First-principles data

Crystal	System	Theory	Remark	Result
Ni_4 on clean ZrN(100)	most stable isomer not lying flat on the surface	r2SCAN+rVV10	-	minimum Ni–Ni distance within the cluster 2.26 Å; distance to the nearest surface N atom 1.85 Å; Bader charge transfer from the cluster to the support (positive when the cluster loses electrons) -1.08 e; net Hirshfeld spin moment of the cluster 1.7 Bohr magnetons; cluster/support interaction energy with the isolated cluster kept at its adsorbed geometry (positive for attraction) 8.58 eV
4-atom Ni cluster on TiN(111) terminated by a complete NH layer at the positions of the next N layer	lowest-energy flat-lying configuration	r2SCAN+rVV10	an idealized termination	minimum Ni–Ni distance within the cluster 2.44 Å; distance to the nearest surface N atom 1.86 Å; Bader charge transfer from the cluster to the support (positive when the cluster loses electrons) 1.64 e; net Hirshfeld spin moment of the cluster 1.2 Bohr magnetons; cluster/support interaction energy with the isolated cluster kept at its adsorbed geometry (positive for attraction) 7.94 eV
3-atom nickel cluster on the (110) surface of molybdenum	lowest-energy flat-lying configuration	r2SCAN+rVV10	-	minimum Ni–Ni distance within the cluster 2.50 Å; distance to the nearest surface Mo atom 2.36 Å; Bader charge transfer from the cluster to the support (positive when the cluster loses electrons) -1.15 e; net Hirshfeld spin moment of the cluster 0.0 Bohr magnetons; cluster/support interaction energy with the isolated cluster kept at its adsorbed geometry (positive for attraction) 10.44 eV
5-atom nickel cluster on the (111) surface of aluminum	most stable isomer not lying flat on the surface	r2SCAN+rVV10	-	minimum Ni–Ni distance within the cluster 2.25 Å; distance to the nearest surface Al atom 2.28 Å; net Hirshfeld spin moment of the cluster 1.2 Bohr magnetons; cluster/support interaction energy with the isolated cluster kept at its adsorbed geometry (positive for attraction) 10.30 eV
2-atom cluster of nickel on an α-cristobalite SiO2(101) slab terminated with 4.9 single silanols nm⁻²	most stable isomer not lying flat on the surface	r2SCAN+rVV10	-	minimum Ni–Ni distance within the cluster 2.10 Å; distance to the nearest surface O atom 2.03 Å; Bader charge transfer from the cluster to the support (positive when the cluster loses electrons) 0.17 e; net Hirshfeld spin moment of the cluster 2.1 Bohr magnetons; cluster/support interaction energy with the isolated cluster kept at its adsorbed geometry (positive for attraction) 1.54 eV
Ni_4/Gr	lowest-energy flat-lying configuration	r2SCAN+rVV10	-	minimum Ni–Ni distance within the cluster 2.20 Å; distance to the nearest surface C atom 1.95 Å; Bader charge transfer from the cluster to the support (positive when the cluster loses electrons) 0.77 e; net Hirshfeld spin moment of the cluster 2.2 Bohr magnetons; cluster/support interaction energy with the isolated cluster kept at its adsorbed geometry (positive for attraction) 1.82 eV
Ni_4 on clean AlN(10-10)	lowest-energy flat-lying configuration	r2SCAN+rVV10	the flat form isn't level	minimum Ni–Ni distance within the cluster 2.31 Å; distance to the nearest surface N atom 1.90 Å; Bader charge transfer from the cluster to the support (positive when the cluster loses electrons) -0.42 e; net Hirshfeld spin moment of the cluster 0.1 Bohr magnetons; cluster/support interaction energy with the isolated cluster kept at its adsorbed geometry (positive for attraction) 7.79 eV
Ni cluster of 6 atoms on θ-TaN(0001) with the next N layer fully replaced by NH	lowest-energy flat-lying configuration	DFT (PBEsol)	a lower flat form between the capping groups may have been missed; an idealized termination	minimum Ni–Ni distance within the cluster 2.20 Å; distance to the nearest surface H atom 2.13 Å; Bader charge transfer from the cluster to the support (positive when the cluster loses electrons) -0.25 e; net Hirshfeld spin moment of the cluster 5.4 Bohr magnetons; cluster/support interaction energy with the isolated cluster kept at its adsorbed geometry (positive for attraction) 1.05 eV
6-atom nickel cluster on the (110) surface of tungsten	most stable isomer not lying flat on the surface	r2SCAN+rVV10	-	minimum Ni–Ni distance within the cluster 2.27 Å; distance to the nearest surface W atom 2.35 Å; Bader charge transfer from the cluster to the support (positive when the cluster loses electrons) -1.67 e; net Hirshfeld spin moment of the cluster 1.0 Bohr magnetons; cluster/support interaction energy with the isolated cluster kept at its adsorbed geometry (positive for attraction) 16.57 eV
2-atom Ni cluster on the unpassivated (001) surface of β-Mo2N-type tetragonal W2N	lowest-energy flat-lying configuration	DFT (PBEsol)	the surface is metastable, as it has a lower form	minimum Ni–Ni distance within the cluster 2.35 Å; distance to the nearest surface N atom 1.81 Å; Bader charge transfer from the cluster to the support (positive when the cluster loses electrons) -0.46 e; net Hirshfeld spin moment of the cluster 0.0 Bohr magnetons; cluster/support interaction energy with the isolated cluster kept at its adsorbed geometry (positive for attraction) 7.21 eV
5-atom Ni cluster on hydroxylated α-Al2O3(0001), with 15.3 bridging OH per nm²	lowest-energy flat-lying configuration	r2SCAN+rVV10	may include a change of the surface itself; the flat form isn't level	minimum Ni–Ni distance within the cluster 2.22 Å; distance to the nearest surface O atom 2.12 Å; Bader charge transfer from the cluster to the support (positive when the cluster loses electrons) 0.07 e; net Hirshfeld spin moment of the cluster 5.7 Bohr magnetons; cluster/support interaction energy with the isolated cluster kept at its adsorbed geometry (positive for attraction) 1.63 eV
cluster of 3 Ni atoms on a WSe2 monolayer	most stable isomer not lying flat on the surface	r2SCAN+rVV10	-	minimum Ni–Ni distance within the cluster 2.30 Å; distance to the nearest surface Se atom 2.20 Å; Bader charge transfer from the cluster to the support (positive when the cluster loses electrons) 0.34 e; net Hirshfeld spin moment of the cluster 1.9 Bohr magnetons; cluster/support interaction energy with the isolated cluster kept at its adsorbed geometry (positive for attraction) 3.72 eV